How well do first-principles methods describe β-MnGa2S4?

Density. Measurements give 3.54 g/cm³ (β, quenched from 950-1000 C, X-ray density). Calculations give 3.52 g/cm³ with r2SCAN.